DFT results

* orthorhombic Gd2Si2O7 (No. 62): r2SCAN+rVV10 (remark: the magnetic order is undecided) max. atomic moment 6.85 μ_B, net magnetization 0.00 T, energy advantage of parallel spin alignment over the best alternative arrangement -1 meV per magnetic atom
* tetragonal AuGa3As2Te2 (No. 115): DFT (r2SCAN) calculated E_gap 0.00 eV